According to optB88-vdW, Ru3Ir2Ag (P3m1) has a volume of 15 Å³/atom. According to optB86b-vdW, Ni2Al (Cmc21) (at 10 GPa) has a volume of 11 Å³/atom. According to optB88-vdW+U, YOsGe3 (I4mm) has a volume of 20 Å³/atom. At the rMS-RPBEl level, LaCuAl2Ga (I4mm) shows a volume of 19 Å³/atom.